Q: What does transition-state theory on optB88-vdW//r2SCAN+rVV10 give for the reaction [S]* + Hf(NMe2)4 → NMe2* + [S]Hf(NMe2)3 (Hf(NMe2)4 = tetrakis(dimethylamido)hafnium) at a full inhibitor layer of butanethiol (bound by BuSH → C4H9* + S* + ½ H2; 2.7 per nm²), less one molecule per cell, on bare (110) face of tungsten (lateral cell area 1.48 nm², under 10 Pa of gas) (remark: not checked against measurements; no saddle was found; the products lie above the transition state; with estimated vibrations)?
A: The log10 of the net rate per site in s⁻¹ at 150 °C, ignoring competing reactions is -31.8, the log10 of the net rate per site in s⁻¹ at 250 °C, ignoring competing reactions is -25.2 and the log10 of the net rate per site in s⁻¹ at 350 °C, ignoring competing reactions is -20.8.

Task: estimate the transition-state theory on ωB97M-V//r2SCAN+rVV10 result for the reaction Ru(dmbd)(CO)3 → Ru(dmbd)(CO)2* + CO (Ru(dmbd)(CO)3 = tricarbonyl(2,3-dimethylbutadiene)ruthenium) at a full inhibitor layer of acetic acid (bound by AcOH + OH* → C2H3O2* + H2O; 3.4 per nm²), less one molecule per cell, on amorphous SiO₂ with 4.1 OH/nm² (lateral cell area 1.45 nm², under 10 Pa of gas) (remark: not checked against measurements; one patch of a glass that a learned potential made; the slab has a lower form; with estimated vibrations).
Answer: log10 of the net rate per site in s⁻¹ at 150 °C, ignoring competing reactions -11.9, log10 of the net rate per site in s⁻¹ at 250 °C, ignoring competing reactions -10.0 and log10 of the net rate per site in s⁻¹ at 350 °C, ignoring competing reactions -8.7

Task: estimate the transition-state theory on HSE06-D3(BJ)//r2SCAN+rVV10 result for the reaction N-H* + HfCp(NMe2)3 → N-Hf(C5H5)(NMe2)2* + HNMe2 (HfCp(NMe2)3 = (cyclopentadienyl)tris(dimethylamido)hafnium) at a full inhibitor layer of acetylacetone (enol) (bound by Hacac + NH2* → C5H7O2* + NH3; 3.4 per nm²), less one molecule per cell, on amorphous Si₃N₄ surface with 4.3 NH₂ nm⁻² and 4.3 NH nm⁻² (lateral cell area 1.16 nm², under 10 Pa of gas) (remark: not checked against measurements; from a constrained structure, not a true saddle; its edge-sharing tetrahedra may be unusually reactive; one patch of a glass that a learned potential made; the slab has a lower form; with estimated vibrations).
Answer: log10 of the net rate per site in s⁻¹ at 150 °C, ignoring competing reactions -22.0, log10 of the net rate per site in s⁻¹ at 250 °C, ignoring competing reactions -18.7 and log10 of the net rate per site in s⁻¹ at 350 °C, ignoring competing reactions -16.3

Task: estimate the transition-state theory on optB88-vdW//r2SCAN+rVV10 result for the reaction HfCp(NMe2)3 → Hf(NMe2)3* + C5H5* (HfCp(NMe2)3 = (cyclopentadienyl)tris(dimethylamido)hafnium) on Ru(0001), with a full layer of H in fcc hollows (1.01 nm² cell, gas at 10 Pa) (remark: r2SCAN+rVV10 missed its lab check on sticking probabilities; a lower, reacted state exists; another reaction may be faster; crowded by its periodic images; the product can fall back, so it assumes a further step that takes 1 s; with estimated vibrations).
Answer: log10 of the net rate per site in s⁻¹ at 150 °C, ignoring competing reactions -13.6, log10 of the net rate per site in s⁻¹ at 250 °C, ignoring competing reactions -14.0, log10 of the net rate per site in s⁻¹ at 350 °C, ignoring competing reactions -14.2 and log10 of the net rate per site in s⁻¹ at 450 °C, ignoring competing reactions -14.4

Q: What does transition-state theory on r2SCAN+rVV10 give for the reaction MoO2Br2 → MoO2Br* + Br* (opening one of the surface's Si-Si bonds) on H-capped silicon (100)-(2×1) surface, one H on each atom of the dimers (lateral cell area 1.18 nm², under 10 Pa of gas) (remark: this method missed its lab check on sticking probabilities; a lower path may exist; the product can fall back, so it assumes a further step that takes 1 s; with estimated vibrations)?
A: The log10 of the net rate per site in s⁻¹ at 150 °C, ignoring competing reactions is -18.2, the log10 of the net rate per site in s⁻¹ at 250 °C, ignoring competing reactions is -16.5, the log10 of the net rate per site in s⁻¹ at 350 °C, ignoring competing reactions is -16.0 and the log10 of the net rate per site in s⁻¹ at 450 °C, ignoring competing reactions is -15.7.

Task: estimate the transition-state theory on r2SCAN+rVV10 result for the reaction OH* + MeSO3H → O3SMe* + H2O (MeSO3H = methanesulfonic acid) on amorphous HfO₂ with 6.7 OH/nm² (lateral cell area 1.19 nm², under 10 Pa of gas) (remark: this method missed its lab check on sticking probabilities; no saddle was found; one patch of a glass that a learned potential made; other bonds change too; with estimated vibrations).
Answer: log10 of the net rate per site in s⁻¹ at 150 °C, ignoring competing reactions 4.4, log10 of the net rate per site in s⁻¹ at 250 °C, ignoring competing reactions 4.4, log10 of the net rate per site in s⁻¹ at 350 °C, ignoring competing reactions 3.4 and log10 of the net rate per site in s⁻¹ at 450 °C, ignoring competing reactions 3.2

Task: estimate the transition-state theory on rev-vdW-DF2//r2SCAN+rVV10 result for the reaction O-H* + MoO2Cl2 → O-MoO2Cl* + HCl on amorphous WO₃ with 4.1 OH/nm² (model of the native oxide on W) (lateral cell area 1.46 nm², under 10 Pa of gas) (remark: this method missed its lab check on sticking probabilities; a lower path may exist; one patch of a glass that a learned potential made; other bonds change too).
Answer: log10 of the net rate per site in s⁻¹ at 150 °C, ignoring competing reactions 0.5, log10 of the net rate per site in s⁻¹ at 250 °C, ignoring competing reactions 0.2, log10 of the net rate per site in s⁻¹ at 350 °C, ignoring competing reactions 0.1 and log10 of the net rate per site in s⁻¹ at 450 °C, ignoring competing reactions 0.0

Task: estimate the transition-state theory on rev-vdW-DF2//r2SCAN+rVV10 result for the reaction MoCl5 → MoCl4* + Cl* at a full inhibitor layer of acetylacetone (enol) (bound by Hacac → C5H7O2* + ½ H2; 3.3 per nm²) on bare (110) face of molybdenum (lateral cell area 1.54 nm², under 10 Pa of gas) (remark: not checked against measurements; a product has no bond to the surface, and might desorb; each molecule is taken to wait as the bound ion; from a constrained structure, not a true saddle; the adsorbed precursor is ionized, so this holds only at about one per cell; the product can fall back, so it assumes a further step that takes 1 s; the top may be a constrained point on the way into the layer; with estimated vibrations).
Answer: log10 of the net rate per site in s⁻¹ at 250 °C, ignoring competing reactions -7.1, log10 of the net rate per site in s⁻¹ at 400 °C, ignoring competing reactions -8.4 and log10 of the net rate per site in s⁻¹ at 550 °C, ignoring competing reactions -9.5

Task: estimate the transition-state theory on HSE06-D3(BJ)//r2SCAN+rVV10 result for the reaction O-H* + HfCp2Cl2 → O-Hf(C5H5)2Cl* + HCl (HfCp2Cl2 = dichlorobis(cyclopentadienyl)hafnium) on amorphous Al₂O₃ with 7.2 OH/nm² (lateral cell area 1.11 nm², under 10 Pa of gas) (remark: r2SCAN+rVV10 missed its lab check on sticking probabilities; no saddle was found; one patch of a glass that a learned potential made; the slab has a lower form; with estimated vibrations).
Answer: log10 of the net rate per site in s⁻¹ at 150 °C, ignoring competing reactions 4.1, log10 of the net rate per site in s⁻¹ at 250 °C, ignoring competing reactions 4.1, log10 of the net rate per site in s⁻¹ at 350 °C, ignoring competing reactions 4.0 and log10 of the net rate per site in s⁻¹ at 450 °C, ignoring competing reactions 4.0

Q: What does transition-state theory on rev-vdW-DF2//r2SCAN+rVV10 give for the reaction O-H* + Ru(tmm)(CO)3 → O-Ru(CO)3(tmm·H)* (Ru(tmm)(CO)3 = tricarbonyl(trimethylenemethane)ruthenium) at a full inhibitor layer of butylphosphonic acid (bound by BuPO3H2 + OH* → PC4H10O3* + H2O; 3.4 per nm²), less one molecule per cell, on amorphous TiO2 with 4.1 OH per nm² (1.46 nm² cell, gas at 10 Pa) (remark: not checked against measurements; a higher saddle may lie on the way; a lower path may exist; from a constrained structure, not a true saddle; one patch of a glass that a learned potential made; the product can fall back, so it assumes a further step that takes 1 s; the reference layer relaxed to a lower form; with estimated vibrations)?
A: The log10 of the net rate per site in s⁻¹ at 150 °C, ignoring competing reactions is -29.9, the log10 of the net rate per site in s⁻¹ at 250 °C, ignoring competing reactions is -26.9 and the log10 of the net rate per site in s⁻¹ at 350 °C, ignoring competing reactions is -24.8.

Task: estimate the transition-state theory on rev-vdW-DF2//r2SCAN+rVV10 result for the reaction Ru(tmm)(CO)3 → Ru(tmm)(CO)2* + CO* (Ru(tmm)(CO)3 = tricarbonyl(trimethylenemethane)ruthenium) at a full inhibitor layer of ethanol (bound by EtOH → C2H5O* + ½ H2; 6.7 per nm²) on clean (100)-oriented TiN surface (lateral cell area 1.78 nm², under 10 Pa of gas) (remark: not checked against measurements; its electronic state is in doubt; the product can fall back, so it assumes a further step that takes 1 s; with estimated vibrations).
Answer: log10 of the net rate per site in s⁻¹ at 150 °C, ignoring competing reactions -28.2, log10 of the net rate per site in s⁻¹ at 250 °C, ignoring competing reactions -23.8 and log10 of the net rate per site in s⁻¹ at 350 °C, ignoring competing reactions -22.0